Simulation summary

We ran r2SCAN+D3 on I2NbS2 (#12) and found that its theoretical Kane parameter Ep for the transition across the lowest direct bandgap is 0.00 eV.
When Ra3S4Sn (#160) is calculated with r2SCAN+rVV10, the magnetic moment per atom is 0.00 μ_B/atom.